Computed values

Sb_3/NH-TiN(111) (full NH layer on the next N sites), not reacted with the substrate by RPBE (remark: the same calculation in r2SCAN+rVV10 missed its lab check; a lower flat form between the capping groups may have been missed; another search's cluster is lower in this method; an idealized termination) → ΔE(upright or heaped − flat-lying) 0.41 eV
Nb_6 cluster adsorbed on a freestanding MoS2 monolayer with a top-side S vacancy concentration of 1/16, not reacted with the substrate by GGA-PBEsol (remark: the same calculation in r2SCAN+rVV10 missed its lab check; rests on an intact structure that is metastable against reacting with the surface; the flat form isn't level) → ΔE(upright or heaped − flat-lying) -1.21 eV
4-atom Ni cluster on the β-Si3N4(10-10) surface terminated by 4.5 NH2 and 4.5 NH per nm², not reacted with the substrate by r²SCAN+rVV10 (remark: this method missed its lab check; an atom lies within the surface; a lower flat form between the capping groups may have been missed) → ΔE(upright or heaped − flat-lying) -0.56 eV
a 4-atom Nb cluster on Ag(111), unreacted with the surface by r²SCAN+rVV10 (remark: this method missed its lab check) → ΔE(upright or heaped − flat-lying) 0.89 eV
supported Zn_6 cluster on bare InP(110), not reacted with the substrate by rev-vdW-DF2 (remark: the same calculation in r2SCAN+rVV10 missed its lab check; the flat form isn't level) → ΔE(upright or heaped − flat-lying) 0.05 eV
a 4-atom Fe cluster on monolayer MoSe2, unreacted with the surface by rev-vdW-DF2 (remark: the same calculation in r2SCAN+rVV10 missed its lab check; rests on an intact structure that is metastable against reacting with the surface; the flat form isn't level) → ΔE(upright or heaped − flat-lying) -0.58 eV
a 6-atom Sn cluster on Rh(111), unreacted with the surface by RPBE (remark: the same calculation in r2SCAN+rVV10 missed its lab check; a larger cell may hold a lower, longer shape; the program warned about an electronic state) → ΔE(upright or heaped − flat-lying) 1.58 eV
In_5 on fully CH3-terminated Si(111) (one CH3 on each top Si atom), not reacted with the substrate by rev-vdW-DF2 (remark: the same calculation in r2SCAN+rVV10 missed its lab check; the flat form isn't level) → ΔE(upright or heaped − flat-lying) -0.07 eV
supported Fe_5 cluster on bare AlN(10-10), not reacted with the substrate by rev-vdW-DF2 (remark: the same calculation in r2SCAN+rVV10 missed its lab check) → ΔE(upright or heaped − flat-lying) 0.59 eV
a 4-atom Zn cluster on hydroxylated monoclinic HfO2(-111), with 2.3 terminal OH and 2.3 bridging OH per nm², unreacted with the surface by rev-vdW-DF2 (remark: the same calculation in r2SCAN+rVV10 missed its lab check) → ΔE(upright or heaped − flat-lying) -0.10 eV
supported Au4 cluster on low-cristobalite SiO2(101) covered with OSiMe3 at 2.4 groups/nm² and OH at 2.4 groups/nm², not reacted with the substrate by r²SCAN+rVV10 (remark: this method missed its lab check; may include a change of the surface itself; an atom lies within the surface; the flat form isn't level) → ΔE(upright or heaped − flat-lying) 0.06 eV
supported Sb_4 cluster on bare GaAs(110), not reacted with the substrate by HSE06+D3(BJ)//r²SCAN+rVV10 (remark: the same calculation in r2SCAN+rVV10 missed its lab check) → ΔE(upright or heaped − flat-lying) 0.80 eV
Pd_4/TiO2(110) (rutile, clean surface), not reacted with the substrate by HSE06+D3(BJ)//r²SCAN+rVV10 (remark: the same calculation in r2SCAN+rVV10 missed its lab check; depends on the slab's thickness) → ΔE(upright or heaped − flat-lying) -0.15 eV
cluster of 5 antimony atoms on a (0001)-oriented 4H-SiC substrate passivated with one H per uppermost Si atom, not reacted with the substrate by GGA-PBEsol (remark: the same calculation in r2SCAN+rVV10 missed its lab check) → ΔE(upright or heaped − flat-lying) -1.08 eV
Nb_6 cluster adsorbed on Pt(111), not reacted with the substrate by r²SCAN+rVV10 (remark: this method missed its lab check; the program warned about an electronic state) → ΔE(upright or heaped − flat-lying) 0.62 eV
Fe_2 on monolayer h-BN, not reacted with the substrate by rev-vdW-DF2 (remark: the same calculation in r2SCAN+rVV10 missed its lab check) → ΔE(upright or heaped − flat-lying) -0.05 eV
supported rhenium cluster of 2 atoms on uncovered CoSi2(111) (Si-Co-Si trilayer-terminated), not reacted with the substrate by RPBE (remark: the same calculation in r2SCAN+rVV10 missed its lab check; rests on an intact structure that is metastable against reacting with the surface) → ΔE(upright or heaped − flat-lying) -0.17 eV
supported Sb_6 cluster on hydroxylated α-Al2O3(0001) at a bridging-OH density of 15.3 nm⁻², not reacted with the substrate by rev-vdW-DF2 (remark: the same calculation in r2SCAN+rVV10 missed its lab check; the flat form isn't level) → ΔE(upright or heaped − flat-lying) -1.53 eV
3-atom Re cluster on clean beta-phase Mo2N(001), not reacted with the substrate by GGA-PBEsol (remark: the same calculation in r2SCAN+rVV10 missed its lab check; rests on an intact structure that is metastable against reacting with the surface; the heaped form may be barely stable, or a saddle) → ΔE(upright or heaped − flat-lying) 1.80 eV
clean distorted cubic TaN(100) surface with an adsorbed Nb_6 cluster, not reacted with the substrate by r²SCAN+rVV10 (remark: this method missed its lab check; rests on an intact structure that is metastable against reacting with the surface; the slab's magnetism may be an artefact; a soft, vacancy-free slab, unlike the real crystal) → ΔE(upright or heaped − flat-lying) 1.47 eV
supported Pt_6 cluster on bare TiC(100), not reacted with the substrate by RPBE (remark: the same calculation in r2SCAN+rVV10 missed its lab check; a larger cell may hold a lower, longer shape) → ΔE(upright or heaped − flat-lying) -0.50 eV
4-atom Zn nanocluster on Mo(110) with O occupying threefold hollows in a (2×1) superstructure at 50% of a monolayer, not reacted with the substrate by RPBE (remark: the same calculation in r2SCAN+rVV10 missed its lab check; a larger cell may hold a lower, longer shape; rests on an intact structure that is metastable against reacting with the surface; the flat form isn't level) → ΔE(upright or heaped − flat-lying) 0.10 eV
a 4-atom Bi cluster on Ru(0001), with a full layer of H in fcc hollows, unreacted with the surface by r²SCAN+rVV10 (remark: this method missed its lab check) → ΔE(upright or heaped − flat-lying) 1.54 eV
a 4-atom W cluster on bare NiAl(110), unreacted with the surface by RPBE (remark: the same calculation in r2SCAN+rVV10 missed its lab check) → ΔE(upright or heaped − flat-lying) 1.23 eV
supported Ni_2 cluster on bare RuO2(110), not reacted with the substrate by r²SCAN+rVV10 (remark: this method missed its lab check; rests on an intact structure that is metastable against reacting with the surface; the slab's magnetism may be an artefact) → ΔE(upright or heaped − flat-lying) 2.29 eV
3-atom tin cluster supported on monolayer PtSe2 in the 1T phase, not reacted with the substrate by rev-vdW-DF2 (remark: the same calculation in r2SCAN+rVV10 missed its lab check) → ΔE(upright or heaped − flat-lying) 0.25 eV
supported Mg_5 cluster on bare TaC(100), not reacted with the substrate by r²SCAN+rVV10 (remark: this method missed its lab check; a larger cell may hold a lower, longer shape) → ΔE(upright or heaped − flat-lying) 0.68 eV
supported Rh_4 cluster on bare IrO2(110), not reacted with the substrate by r²SCAN+rVV10 (remark: this method missed its lab check; may include a change of the surface itself; the thin slab distorts) → ΔE(upright or heaped − flat-lying) 0.93 eV
adsorbed ruthenium cluster of 2 atoms on clean monoclinic WO3(001), not reacted with the substrate by GGA-PBEsol (remark: the same calculation in r2SCAN+rVV10 missed its lab check; an atom lies within the surface; may include a change of the surface itself) → ΔE(upright or heaped − flat-lying) 1.14 eV
a 6-atom Mn cluster on bare RuAl(110), unreacted with the surface by GGA-PBEsol (remark: the same calculation in r2SCAN+rVV10 missed its lab check) → ΔE(upright or heaped − flat-lying) 1.17 eV
5-atom Mg cluster on the unpassivated (001) surface of β-Mo2N-type tetragonal W2N, not reacted with the substrate by GGA-PBEsol (remark: the same calculation in r2SCAN+rVV10 missed its lab check; a larger cell may hold a lower, longer shape; the surface is metastable, as it has a lower form) → ΔE(upright or heaped − flat-lying) 1.36 eV